Calculations on tetragonal TiCo5Al4 (P4/mmm, tetragonal) with DFT (PBEsol) yield a shear sound speed (polycrystalline) of 3.855 km/s and a θ_D from elastic constants of 566.0 K. With SevenNet-l3i5 (machine-learned potential), we obtain for HfZrTaTiO8 (P2) a shear sound speed (polycrystalline) of 2.474 km/s and a θ_D from elastic constants of 348.0 K. Calculations on tetragonal Ta5WSn2 (P-4m2, tetragonal) with MACE-MPA-0 (machine-learned potential) yield a shear sound speed (polycrystalline) of 2.178 km/s and a θ_D from elastic constants of 276.9 K. Calculations on rhombohedral Zr4SeS7 (R3m, rhombohedral) with r2SCAN meta-GGA yield a shear sound speed (polycrystalline) of 2.775 km/s and a θ_D from elastic constants of 316.3 K. Calculations on orthorhombic Mn2Fe3Co6Ge (Immm, orthorhombic) with PET-OMat-S (machine-learned potential) yield a shear sound speed (polycrystalline) of 3.240 km/s and a θ_D from elastic constants of 473.1 K. Calculations on Nb4CoPt3Ge4 (Pm) with SevenNet-l3i5 (machine-learned potential) yield a shear sound speed (polycrystalline) of 2.077 km/s and a θ_D from elastic constants of 277.9 K. Calculations on orthorhombic CrFe3Co4 (Fmm2, orthorhombic) with PET-OMat-S (machine-learned potential) yield a shear sound speed (polycrystalline) of 3.546 km/s and a θ_D from elastic constants of 524.2 K. Calculations on triclinic Fe2Pd2Ni3Pt3 (P1, triclinic) with EAM (force field) yield a shear sound speed (polycrystalline) of 1.923 km/s and a θ_D from elastic constants of 276.5 K. With MACE-MPA-0 (machine-learned potential), we obtain for monoclinic FeCuPd8Pt (Cm, monoclinic) a shear sound speed (polycrystalline) of 2.252 km/s and a θ_D from elastic constants of 306.0 K. Calculations on AgPd5Al (P1) with EAM (force field) yield a shear sound speed (polycrystalline) of 1.988 km/s and a θ_D from elastic constants of 269.4 K. With r2SCAN meta-GGA, we obtain for KRhSeS (C2/m) a shear sound speed (polycrystalline) of 2.694 km/s and a θ_D from elastic constants of 320.5 K. With MACE-MPA-0 (machine-learned potential), we obtain for monoclinic Mn3Co2IrSi6 (C2/m, monoclinic) a shear sound speed (polycrystalline) of 3.165 km/s and a θ_D from elastic constants of 477.8 K. Calculations on rhombohedral Rh6Al6SiGe2 (R-3, rhombohedral) with PET-MAD-S 1.6 (machine-learned potential) yield a shear sound speed (polycrystalline) of 3.211 km/s and a θ_D from elastic constants of 432.4 K. Calculations on monoclinic Ba2Ag2S2Se (C2/m, monoclinic) with DFT (PBEsol) yield a shear sound speed (polycrystalline) of 1.897 km/s and a θ_D from elastic constants of 209.8 K. With DFT (PBEsol), we obtain for YScCr2O8 (I-4m2) a shear sound speed (polycrystalline) of 3.452 km/s and a θ_D from elastic constants of 501.4 K. With Stillinger-Weber (force field), we obtain for monoclinic Hg8Zn4Se6TeS5 (Cm, monoclinic) a shear sound speed (polycrystalline) of 1.797 km/s and a θ_D from elastic constants of 204.5 K.